Simulation summary

## AuIn₂ in Fm3̄m, -1.5% biaxial strain in the (110) plane
TM results
remark: doubtful
E(ε) − E(0): 2.547 meV per atom

## BaCuPS₄ in I4̄, +3% biaxial strain in the (001) plane
r²SCAN results
E(ε) − E(0): 5.631 meV per atom
average in-plane stress (tensile positive): 1.242 GPa

## FeCo₂Ni in I4/mmm, on the lattice of FePt2Ni
BLYP results
total magnetic moment per atom: 1.80 μB per atom

## Cd₃Al₂P₄ in C2/c
PBEsol results
bulk modulus B: 45 GPa

## CoCu in P4/nmm, at 10 GPa
RPA@PBEsol results
remark: doubtful: it includes the strain energy of another functional's geometry
relative enthalpy ΔH vs. the P3̄m1 polymorph: 49.83 meV per atom

## MnGe₄S₅ in I4, on the lattice of MnGe4Se5
r²SCAN results
total magnetic moment per atom: 0.50 μB per atom

## SnGaH5 in Immm
r²SCAN results
density of states N(E) averaged over approximately EF ± 0.2 eV: 0.158 states/eV per atom

## NaReF₆ in Fm3̄m
LDA results
remark: doubtful: the average over energy may be far from the value at the Fermi level itself, and can even change the other way
density of states N(E) averaged over approximately EF ± 0.2 eV: 0.959 states/eV per atom

## LiCa₅Cd₅Sn in Imm2
MACE-MPA-0 (machine-learned potential) results
frequency of the lowest Γ-point optical mode (negative values denote imaginary frequencies): 24.29 cm⁻¹

## YBiO₂Se in Cmcm, +2.4% biaxial strain in the (100) plane, other dimensions held
r²SCAN results
theoretical band gap: 1.72 eV

## CsNa2VSe4 in I-42m
PET-OMat-S+D3(BJ) (machine-learned potential) results
remark: without LO-TO splitting
maximum zone-center phonon frequency (no LO-TO splitting): 364 cm⁻¹

## Zr₅Cd₂C₃ in R3̄m
PBEsol results
density of states N(E) averaged over approximately EF ± 0.2 eV: 0.490 states/eV per atom

## TaV₂Ni₆Mg₃ in Cmmm
r2SCAN+rVV10 results
density of states N(E) averaged over approximately EF ± 0.4 eV: 0.724 states/eV per atom

## Li2AgIn in F-43m
PBEsol results
bulk modulus B: 51 GPa

## Hf₂CN in C2/m, at 4.5 GPa
BLYP results
density of states N(E) averaged over approximately EF ± 0.2 eV: 0.226 states/eV per atom

## AsS₂ in C2
r2SCAN+D3(BJ) results
E_f: -0.19 eV/atom